[LDA] HgZn2S2Se (P3m1), neutral Zn vacancy (site 1 of 4), 36-atom cell, from the pure elements (remark: doubtful: it includes the strain energy of another functional's geometry): formation enthalpy = 3.23 eV
[MS-B86bl] K3YCl6 (R-3, no. 148), Cl_i[0] defect, pure-element reservoirs, 30-atom supercell (remark: doubtful: it includes the strain energy of another functional's geometry): formation enthalpy = 1.00 eV
[PET-OMat-S (machine-learned potential)] LaSc2NO2 (P-3m1, no. 164), Va_N[0] defect, pure-element reservoirs, 24-atom supercell: formation enthalpy = 4.34 eV
[r2SCAN+SOC] ordered Sn0.0625Ge0.5625Si0.375 (R3m, no. 160), Va_Ge[0] defect (site 5 of 9), pure-element reservoirs, 48-atom supercell (remark: doubtful: it includes the strain energy of another functional's geometry): formation enthalpy = 2.94 eV
[PBEsol] Sc2Pt8As (P4/mmm, no. 123), Va_Sc[0] defect, pure-element reservoirs, 33-atom supercell: formation enthalpy = 5.86 eV
[r2SCAN] BaAuZnIn (R3m, no. 160), Zn_Au[0] defect, pure-element reservoirs, 32-atom supercell: formation enthalpy = 0.92 eV
[HSE06] InAl2As3 (P3m1, no. 156), Va_As[0] defect (site 3 of 6), pure-element reservoirs, 36-atom supercell (remark: doubtful: it includes the strain energy of another functional's geometry): formation enthalpy = 4.71 eV
[PET-OMat-S (machine-learned potential)] ordered Ga0.5Al0.5As0.25Sb0.75 (Cm, no. 8), Al_Ga[0] defect (site 4 of 4), pure-element reservoirs, 48-atom supercell: formation enthalpy = -0.01 eV
[PBEsol] GaAlBP3 (P3m1, no. 156), Al_B[0] defect, pure-element reservoirs, 54-atom supercell: formation enthalpy = -1.77 eV
[r2SCAN] CaPt4P2 (P42/mnm, no. 136), Va_P[0] defect, pure-element reservoirs, 28-atom supercell: formation enthalpy = 1.64 eV
[PET-MAD-S 1.6 (machine-learned potential)] Zr3Ti2Pt3 (P63/mcm, no. 193), Pt_Zr[0] defect, pure-element reservoirs, 32-atom supercell: formation enthalpy = 0.18 eV
[PBEsol] Ba2PdZn3Ga4 (P-4m2, no. 115), Va_Zn[0] defect (4-fold site), pure-element reservoirs, 30-atom supercell: formation enthalpy = 0.89 eV
[PET-OMat-S (machine-learned potential)] La2Cu4Ga3Sn (P-4m2), neutral Sn-on-Ga antisite (4-fold site), 30-atom cell, from the pure elements: formation enthalpy = 0.03 eV
[r2SCAN+SOC] Y3IrRhPtZn3 (P3), neutral Y vacancy, 27-atom cell, from the pure elements (remark: doubtful: it includes the strain energy of another functional's geometry): formation enthalpy = 3.89 eV
[r2SCAN+D3(BJ)] Mg2Ga2S5 (P-3m1, no. 164), H_i[0] defect, pure-element reservoirs, 36-atom supercell: formation enthalpy = 1.95 eV
[r2SCAN] In2Ga2PSb3 (P3m1), neutral P interstitial, 32-atom cell, from the pure elements (remark: doubtful): formation enthalpy = 2.36 eV